DFT results

- CoNi₄Si₁₀ (space group R3̄m): r2SCAN atomic volume 12.8 A^3/atom